Calculated properties

MgHgCd₂Te₄ [No. 160] / MACE-MPA-0+D3(BJ) (machine-learned potential) / ΔEf: -0.40 eV per atom
beta-quartz GeO2 [P6222] / GW (G0W0@r2SCAN) / calculated Eg: 6.58 eV; vs measured: GeO2 (rutile, P42/mnm): band gap 4.68 eV
Co5Ir [P4/mmm] / PBEsol / volume: 11.1 Å³/atom
HfTa4 [Fmmm], on the lattice of TiTa4 / r2SCAN / density of states within about 0.2 eV of the Fermi energy: 1.328 states/eV per atom